[HSE06] FeSi-type ZrSb, r2SCAN structure: ρλ at constant λ = 18.9 ×10⁻¹⁶ Ω m²
[PBEsol ΔSCF on r²SCAN+rVV10 geometries] Ir(111)-(2×2) with 0.25 ML of O in fcc sites, Al atom (in C4H10Al; bonded to 2 C, and to O and 2 Ir of the surface) of reacted AlEt3 (split into C4H10Al (on Ir and O) and C2H5 (on O)), coverage 0.98 per nm² (remark: its lab check passed, but had no case like this; its calibration, in a metal, may not carry over; other products may be lower): EB(Al 2p3/2) (EF = 0, calibrated to one experimental line) = 72.68 eV
[PBE0-D3(BJ)//ωB97X-D3(BJ)] gas-phase negative ion formation via e⁻ + SiHF₂I → SiHF₂⁻ + I (remark: not checked against measurements): minimum energy thermochemically required for the reaction at 0 K = 1.70 eV
[r²SCAN ΔSCF on r²SCAN+rVV10 geometries] CoSi₂(111) (bare, Si-Co-Si termination), Si atom (bonded to 2 Cl, and to Co and Si of the surface) of intact adsorbed SiCl2, coverage 0.91 per nm² (remark: not checked against measurements): XPS chemical shift of Si 2p3/2 vs. Si bonded to 2 Cl in SiCl₂(g) (adsorbate-free surface work function added) = -3.24 eV, Si 2p3/2 BE shift due to initial-state effects, relative to Si with bonds to 2 Cl in SiCl₂ vapor, with the adsorbate-free surface's WF added = 0.47 eV, Si 2p3/2 binding-energy shift due to final-state effects, relative to silicon bonded to 2 chlorine atoms in gaseous SiCl₂, after adding the work function of the surface without adsorbates = -3.71 eV
[RPBE] Σ35 (513)[11-2] symmetric tilt grain boundary in bcc Ta (remark: the same calculation in r2SCAN missed its lab check; may depend on the cell's size): grain boundary energy = 1.427 J/m^2
[B2GP-PLYP-D3(BJ)//ωB97X-D3(BJ)] gaseous GeHEt, name: ethylhydridogermanium (remark: not checked against measurements): IE_v = 8.54 eV, first adiabatic ionization energy = 8.12 eV, vertical electron affinity EA_v = 0.70 eV, electron affinity (adiabatic) = 0.78 eV, vertical detachment energy (VDE) of the anion = 0.82 eV
[a collision-limit estimate on PBE0-D3(BJ)] gas-phase reaction WF5(NEt2) → WF5 + NEt2 (remark: not checked against measurements): maximum possible log10 k∞ at 200 °C, k∞ in s⁻¹ = -11.6, maximum possible log10 k∞ at 300 °C, k∞ in s⁻¹ = -6.0, maximum possible log10 k∞ at 400 °C, k∞ in s⁻¹ = -2.0
[r²SCAN+rVV10 with HSE06 band edges] In3AlAs4 (space group P-43m), W on In's site, an ordered alloy, with the pure elements as reservoirs (remark: not checked against measurements): ΔHf (EF = E_VBM + Eg/2) = 2.97 eV, defect charge state q (EF at midgap) = 1 e
[transition-state theory with Eckart tunneling on PW6B95-D3(BJ)//ωB97X-D3(BJ)] TiF₄ + SiH₂I₂ → TiF₃I + SiH₂FI (gas-phase ligand exchange) (remark: not checked against measurements): base-10 logarithm of the limiting high-pressure rate constant k∞ in cm³ molecule⁻¹ s⁻¹ at 100 °C = -22.9, base-10 logarithm of the limiting high-pressure rate constant k∞ in cm³ molecule⁻¹ s⁻¹ at 200 °C = -21.1, base-10 logarithm of the limiting high-pressure rate constant k∞ in cm³ molecule⁻¹ s⁻¹ at 300 °C = -19.9, base-10 logarithm of the limiting high-pressure rate constant k∞ in cm³ molecule⁻¹ s⁻¹ at 400 °C = -19.0
[rev-vdW-DF2] RhCl adsorbed on Rh(111) precovered with 9.9 O per nm², 1.01 nm² cell (remark: the layer rearranges into a higher form than its reference, and a lower one may exist; the search may have missed a lower arrangement of the layer): shortest adsorbate-surface Rh-Rh bond length = 2.42 angstrom, minimum adsorbate–surface Cl–Rh distance = 2.43 angstrom, internal Rh-Cl bond length of the adsorbate = 2.32 angstrom
[DD-r²SCAN] monoclinic HfO₂, In atom occupying a Hf lattice site next to an O vacancy (In_Hf–V_O), on the O site with 3 Hf neighbours at a mean 2.08 Å, net spin 0 μB at charge -1 and 1 μB at charge -2: offset ΔQ of the potential energy curve minima for charge states -1 and -2 = 2.37 amu^½ Å, maximum displacement of any atom between the q = -1 and q = -2 geometries = 0.14 angstrom
[r²SCAN + T-matrix and Boltzmann transport] wurtzite GaN (space group P63mc), In on Ga's site, neutral, 1e20 defects/cm³ (remark: this method missed its lab check): lattice thermal conductivity perpendicular to the c axis at 300 K = 148 W/(m K), κL ∥ c at 300 K = 148 W/(m K)
[r2SCAN] amorphous In2O3, O atom (neighbours In at 2.05 Å (which has 4 O), In at 2.14 Å (4 O), In at 2.24 Å (6 O), In at 2.51 Å (6 O); 1.92 Å from the defect) at an O vacancy holding one H (charge -1; as H on metal; the missing O was bonded to 3 In; nearest metals In at 1.8 Å, In at 1.9 Å, In at 2.2 Å, In at 3.5 Å and In at 3.5 Å) (remark: such values missed their lab check; a learned potential made the glass; it may ionize in a larger cell; metals trap two of the electrons, and in HSE06 such forms are almost never as stable as charge +1): ¹⁷O quadrupolar coupling constant C_Q = 3.90 MHz, η (EFG) = 0.33
[r²SCAN+rVV10//rev-vdW-DF2] CH₃NHCH₂ adsorbed on the Ni (111) facet (remark: the same calculation in rev-vdW-DF2 missed its lab check): energy of formation from CH₄(g), NH₃(g) and H₂(g) = 1.40 eV
[rev-vdW-DF2] CH₃CCHCCH on the mixed cobalt/silicon-terminated CoSi (100) surface (remark: this method missed its lab check): formation energy relative to CH₄(g) and H₂(g) = 4.59 eV
[RPBE//r²SCAN+rVV10] hydroxylated α-cristobalite SiO₂(101) (single silanols, 4.9 OH/nm²), reaction O-H* + InCl3 → O-InCl2* + HCl (first ligand exchange), 1.63 nm² cell (remark: not checked against measurements): reactant adsorption energy (negative if bound) = -0.50 eV, reaction energy after byproduct desorption, relative to the separated reactants = 0.47 eV, net energy change from isolated reactants to isolated products at the most favorable site examined = 0.29 eV, energy of reaction with all products still adsorbed, relative to the isolated reactants = 0.37 eV, energy of desorption of the volatile reaction product = 0.09 eV
[r²SCAN-D4//ωB97X-D3(BJ)] the gas-phase dissociative electron attachment e⁻ + Pt(CO)3(NH3) → Pt(CO)3⁻ + NH3 (remark: not checked against measurements): minimum energy thermochemically required for the reaction at 0 K = -1.31 eV
[r²SCAN+rVV10//rev-vdW-DF2] the reaction N2H4* + Br* → NH2NH* + HBr* on Mo(111) (remark: not checked against measurements): reaction energy at infinite separation of the adsorbed species = 1.51 eV
[transition-state theory with Eckart tunneling on PW6B95-D3(BJ)//ωB97X-D3(BJ)] gas-phase ligand exchange SiH2Cl2 + SiH2Cl2 → SiHCl3 + SiH3Cl (remark: not checked against measurements): base-10 logarithm of the limiting high-pressure rate constant k∞ in cm³ molecule⁻¹ s⁻¹ at 100 °C = -37.1, base-10 logarithm of the limiting high-pressure rate constant k∞ in cm³ molecule⁻¹ s⁻¹ at 200 °C = -32.3, base-10 logarithm of the limiting high-pressure rate constant k∞ in cm³ molecule⁻¹ s⁻¹ at 300 °C = -29.1, base-10 logarithm of the limiting high-pressure rate constant k∞ in cm³ molecule⁻¹ s⁻¹ at 400 °C = -26.9
[PBEsol] wurtzite AlN with substitutional Mg on 18.8% of cations, charge-compensated by N vacancies on 6.25% of the N sublattice, stress-free, one quasi-random Al39Mg9N45 cell (remark: the same calculation in r2SCAN+rVV10 missed its lab check): squared thickness-mode coupling factor k_t² = 15.5 %
[transition-state theory with Eckart tunneling on PW6B95-D3(BJ)//ωB97X-D3(BJ)] protonolysis reaction WCl₅ + CH₃CH(CH₃)OH → W(CH₃CH(CH₃)O)Cl₄ + HCl in the gas phase (remark: the same calculation in ωB97M-V missed its lab check on rates; overstated, as the saddle lies below the reactants; strong spin-orbit coupling is left out): base-10 logarithm of the limiting high-pressure rate constant k∞ in cm³ molecule⁻¹ s⁻¹ at 100 °C = -13.5, base-10 logarithm of the limiting high-pressure rate constant k∞ in cm³ molecule⁻¹ s⁻¹ at 200 °C = -13.9, base-10 logarithm of the limiting high-pressure rate constant k∞ in cm³ molecule⁻¹ s⁻¹ at 300 °C = -14.1, base-10 logarithm of the limiting high-pressure rate constant k∞ in cm³ molecule⁻¹ s⁻¹ at 400 °C = -14.2
[r2SCAN] Cu (space group Fm-3m), Sb on Cu's site (remark: the same calculation in PBEsol missed its lab check): diagonal component of the isotropic elastic dipole tensor, P11 = P22 = P33 (positive for lattice expansion) = 11.8 eV
[RPBE ΔSCF on r²SCAN+rVV10 geometries] clean TiN(100) surface, N atom (bonded to 2 C and Zr, and to Ti of the surface; N-C 1.46 Å, N-Zr 2.20 Å, N-surface Ti 2.27 Å) of intact adsorbed ZrCp(NMe2)3, coverage 0.86 per nm² (remark: not checked against measurements): N 1s binding energy shift relative to N bonded to 2 C and Zr in gas-phase CpZr(NMe2)3, with the work function of the adsorbate-free surface added = -1.00 eV
[HSE06] Mg₃Ba₂Si₄ (space group C2/m, No. 12), r2SCAN structure, axes b < a < c: ρλ product (constant mean free path, from the direction-averaged conductivity) = 105 ×10⁻¹⁶ Ω m²
[LC-ωPBE-D3(BJ)/SMD//B3LYP-D4] the aqueous cleavage of the Si-O bond of Si(OSiH3)2(SiH3)-OSiH3 (a cluster model of silicon's native oxide) by HF with H3O⁺, 3 further explicit waters, etchant at 1 mol/L, its parts already together, associative path (remark: this method missed its lab check): G_rel of the reactant complex (RC) at 25 °C, with the infinitely separated reactants set to zero = 39.1 kJ mol⁻¹, Gibbs free energy of the first transition state (Si-F bond formation and 3 H transfers) relative to the separated reactants at 25 °C = 64.9 kJ mol⁻¹, relative Gibbs energy of intermediate 1 (adduct, 25 °C, separated reactants = 0) = 50.2 kJ mol⁻¹, ΔG of the second intermediate vs. separated reactants (adduct, 25 °C) = 49.5 kJ mol⁻¹, Gibbs free energy change ΔG on going from the separated reactants to the second TS (Si–O scission) at 25 °C = 61.0 kJ mol⁻¹, Gibbs energy ΔG of the post-reactive complex relative to the reactants at infinite separation (25 °C) = 25.0 kJ mol⁻¹
[r²SCAN + a Boltzmann size-effect model] B2 AuZn (space group Pm-3m), (110) top surface, current in that plane and perpendicular to [001], single crystal with fully diffuse surfaces (remark: not checked against measurements; its bulk resistivity comes from a calculation that missed its lab check; the phonons aren't converged; the lattice has imaginary phonons at 295 K in one or more functionals): thin-film resistivity at 295 K and 5 nm thickness = 16.6 uOhm cm, thin-film resistivity at 295 K and 10 nm thickness = 13.5 uOhm cm, thin-film resistivity at 295 K and 20 nm thickness = 11.9 uOhm cm
[RPBE on r²SCAN+rVV10 geometries] Sb single atom on a free-standing 1H-MoTe₂ monolayer with a single O-for-Te substitution in the top Te layer (remark: not checked against measurements; assumes that the spin changes freely): crossing barrier from the upper face to the lower face, with the landed adatom as initial state = 2.55 eV, permeation barrier through the sheet from the lower side, relative to the adsorption site where the atom lands = 2.57 eV
[TASK] near-interface V_N in a pseudomorphic Al₀.₂₅Ga₀.₇₅N/GaN(0001) heterostructure, 6.2 Å into the GaN from interface 2, the N face, (000-1), of GaN against Al0.25Ga0.75N, at a site bonded to 4 Ga (remark: one site in one model; the same calculation in HSE06 missed its lab check): effective Hubbard correlation energy U of the defect at charge +2 = -0.18 eV, effective Hubbard correlation energy U of the defect at charge +1 = 2.81 eV, effective Hubbard correlation energy U of the defect at charge 0 = 0.03 eV
[LDA on r²SCAN+rVV10 geometries] freestanding (-111)-oriented monoclinic HfO₂ (P21/c) thin film with a thickness of 6 cation layers, bare, doped with 2 Nd for Hf and 1 O vacancy per 44 Å² cell, dopants in the second cation layer (remark: the same calculation in r2SCAN+rVV10 missed its lab check): segregation energy from the film's middle (negative if favorable) = -0.404 eV per Nd
[ωB97X-D3(BJ)] gaseous Hf(OiPr)3, name: triisopropoxohafnium: distance from central Hf to ligand O = 1.931 angstrom, smallest angle between two Hf–O bonds at the same Hf atom = 119 deg, largest angle subtended at Hf by two O atoms = 120 deg
[harmonic transition-state theory on r²SCAN+rVV10//rev-vdW-DF2] reaction Al(N(CH3)2)(acac)* → Al(N(CH3)2)* + acac* on Al-terminated RuAl(100), acac: acetylacetonate (remark: the same calculation in rev-vdW-DF2 missed its lab check on barriers): base-10 logarithm of the forward reaction rate constant in s⁻¹ at 200 °C = -10.1, base-10 logarithm of the forward reaction rate constant in s⁻¹ at 300 °C = -6.0, base-10 logarithm of the forward reaction rate constant in s⁻¹ at 400 °C = -3.0, base-10 logarithm of the per-site reverse rate constant in s⁻¹ at 300 °C and unit coverages = 9.9
[HSE06 + Boltzmann transport with a constant mean free path] Ta₂LaLi₂O₇ (space group I4/mmm, No. 139), r2SCAN structure (remark: the same calculation in r2SCAN missed its lab check; the mean Hall coefficient's sign depends on the scattering that is assumed; so anisotropic that a polycrystal's value can lie far from the mean; numerically unsure, as it hardly conducts in one direction): normal Hall coefficient at 295 K (low field along a, negative for n-type conduction) = -5.00 ×10⁻¹⁰ m³/C, low-field ordinary Hall coefficient RH at 295 K for B ∥ c = -8.93 ×10⁻¹⁰ m³/C, orientation-averaged normal Hall coefficient at 295 K (low field, negative for n-type conduction) = -6.31 ×10⁻¹⁰ m³/C